Simulation summary

formula & symmetry & system & theory & remark & result \\
\hline
CdMnTe$_{2}$ & Cmmm & I$_{\mathrm{Te}}$ (next to 4 Cd and 2 Mn), 1 in 16 & GGA-PBE & doubtful & cell spin magnetic moment 0.002 μ_B; maximum spin magnetic moment on a single atom 4.323 μ_B \\
Ga$_{2}$AlAs$_{3}$ & Imm2 & - & PBE+D3 & doubtful: it includes the strain energy of another functional's geometry & ΔE$_{f}$ -0.39 eV per atom \\
Zn2SeS & P3m1 & neutral S-on-Se antisite (site 1 of 2), 32-atom cell & HSE06@PBE & - & computed widest gap in the density of states around E$_{F}$ 2.568 eV; computed HOMO-LUMO gap 2.568 eV \\
MnZnTe$_{2}$ (11-20) surface & R3m & 4.3 Å film & GGA-PBEsol & not the ground state & mean nearest-neighbour distance 2.584 Å; z$_{max}$ − z$_{min}$ of the slab's atomic positions 2.746 Å; minimum atomic pair distance r$_{min}$ 2.559 Å \\